First-principles data

Task: estimate the HISS result for an As dangling bond (backed by one Al, one Ga and one In) near the interface of Al2O3 on As-terminated In0.5Ga0.5As(001) (1.0 Å into the In0.5Ga0.5As from interface 2, the lower As-terminated (001) face of In0.5Ga0.5As against Al2O3, total charge 0, reaction: As-H + HCl → As-Cl + H2) (remark: one path at one site in one model; an end point may not be fully relaxed; more than one step, with one saddle converged; not checked against measurements).
Answer: TS energy vs. isolated neutral passivated site + HCl(g) 1.63 eV